{"formula": "initially bare Ru(10-10), after adsorbing 6.5 H per nm²", "case": "0.92 nm² cell", "xc": "rev-vdW-DF2//r2SCAN+rVV10", "remark": "its electronic state is in doubt; r2SCAN+rVV10 missed its lab check on level shifts; r2SCAN+rVV10's magnetism here may be an artefact", "φ [eV]": 5.54, "work-function difference, modified minus unmodified surface [eV]": 0.53}
{"formula": "an adlayer of NH2 on Al/Cu-terminated η2-CuAl(001) (axes b < c < a)", "case": "1.23 nm² cell", "xc": "rev-vdW-DF2", "remark": "at best metastable in rev-vdW-DF2; may be far too high, as forms that rebuild the surface were set aside", "work function at a coverage of 12.2 per nm² [eV]": 2.42, "mean Bader charge per adsorbate at 12.2 per nm² [e]": -0.80}
{"formula": "bare TaN(100) in the cubic structure following oxygen adsorption, 7.8 × 10¹⁴ cm⁻² O added", "case": "0.77 nm² slab cell", "xc": "RPBE//r2SCAN+rVV10", "remark": "a rebuilt layer, which a real surface needn't reach; r2SCAN+rVV10's magnetism here may be an artefact; the starting surface has a lower form", "φ [eV]": 4.06}
{"formula": "AlOs", "sg": "Pm-3m, no. 221", "case": "freestanding [110]-oriented nanowire, 1.21 nm in diameter,, modeled as a periodic Al18Os18 cell of 36 atoms", "xc": "PBEsol on rescaled r2SCAN geometries", "remark": "this method missed its lab check on elements' work functions", "electron work function [eV]": 4.58}
{"formula": "clean ZrN(100) surface after uptake of 1.2 Cl atoms/nm²", "case": "0.84 nm² slab cell", "xc": "RPBE//r2SCAN+rVV10", "φ [eV]": 3.36, "work-function difference, modified minus unmodified surface [eV]": 1.24}
{"formula": "Br/Ir(100) with 6.8 Br atoms nm⁻² adsorbed on the originally clean surface", "case": "1.18 nm² slab cell", "xc": "RPBE//r2SCAN+rVV10", "remark": "r2SCAN+rVV10 missed its lab check on level shifts", "φ [eV]": 4.78, "work-function difference, modified minus unmodified surface [eV]": -0.62}
{"formula": "Cl/Rh(111) with 12.1 Cl atoms nm⁻² adsorbed on the originally clean surface", "case": "0.75 nm² slab cell", "xc": "RPBE//r2SCAN+rVV10", "remark": "a rebuilt layer, which a real surface needn't reach; r2SCAN+rVV10 missed its lab check on level shifts; r2SCAN+rVV10's magnetism here may be an artefact", "φ [eV]": 6.73, "work-function difference, modified minus unmodified surface [eV]": 1.75}
{"formula": "Ta2N", "sg": "P-3m1, no. 164", "case": "free-standing (0001) nanofilm (thickness 0.49 nm), 3-atomic-layer slab, Ta-terminated on both sides, unrelaxed spacing of 1.26 Å to the subsurface N layer", "xc": "PBEsol on rescaled r2SCAN geometries", "remark": "this method missed its lab check on elements' work functions", "electron work function [eV]": 4.93}
{"formula": "Al2Cu", "sg": "I4/mcm, no. 140", "case": "free-standing (110) nanofilm (thickness 0.99 nm), 9-layer slab, Al-terminated on both sides, outermost Al–Al interlayer spacing 1.35 Å before relaxation, ordered Cl adlayer on the top surface at 4.9 atoms/nm²", "xc": "PBEsol on rescaled r2SCAN geometries", "remark": "this method missed its lab check on elements' work functions", "work function Φ averaged over both faces [eV]": 4.44}
{"formula": "RhSi", "sg": "Pnma, no. 62", "case": "freestanding [100]-oriented nanowire, 0.79 nm in diameter,, modeled as a periodic Rh10Si10 cell of 20 atoms", "xc": "r2SCAN", "remark": "this method missed its lab check on elements' work functions; partly reconstructed from the ideal cut; counted from a Fermi level inside its gap", "electron work function [eV]": 4.64}